Computed values

Within WC, In4PAsSb2 [Amm2, orthorhombic] is found to have an energy of formation of -0.10 eV per atom. Within DFT-r2SCAN, a two-dimensional structure of antimony trisulfide is found to have a lattice constant a of 3.809 Å, a lattice constant b of 11.37 Å and a height between the outermost atoms of 4.771 Å. Sn_Si (5-fold site) in Sr2Pt4NiSi3 [P-4m2, tetragonal] (1-in-12 replacement) was studied in HSEsol, where its density of states within about 0.4 eV of the Fermi level equals 0.422 states/eV per atom. Within DFT-PBEsol, a neutral Au vacancy (site 3 of 3) in Au5Ag6Cu [Immm] (36-atom cell, from the pure elements) is found to have a defect formation energy of 1.21 eV. Within r²SCAN+rVV10, Cl substituting for Se (site 1 of 5) in TaW3Se5Te3 [P3m1] (1 in 15) is found to have a density of states within about 0.4 eV of the Fermi level of 0.330 states/eV per atom. Within DFT-HSE06, neutral V_Sb (site 1 of 5) in Bi5Sb7 [Cm, monoclinic] (Bi-rich limit, 36-atom supercell) (remark: doubtful: it includes the strain energy of another functional's geometry) is found to have a defect formation energy of 1.69 eV. lutetium oxyselenide [P63/mmc, hexagonal] was studied in DFT-HSE06, where its computed band gap equals 2.95 eV. Within DFT (LDA), the (11-20) surface of Ti6GaC [R-3] (11.6 Å film) is found to have a work function of 3.44 eV. Neutral V_Al in Heusler ScAu2Al (supercell size: 32 atoms, reference: pure elements) was studied in DFT-HSE06 (remark: doubtful: it includes the strain energy of another functional's geometry), where its defect formation energy equals 1.99 eV. The (010) facet of ScMoB2 [Amm2, orthorhombic] (4.9 Å thick film) was studied in rev-vdW-DF2 (remark: doubtful: it includes the strain energy of another functional's geometry), where its surface energy equals 3.36 J/m². The (110) surface of Ti2MoAu [P4/mmm] (4.5 Å film) was studied in r²SCAN+SOC, where its work function equals 4.27 eV. The (010) surface of In2PSb [Cm] (6.6 Å film) was studied in DFT-r2SCAN, where its surface energy equals 0.55 J/m².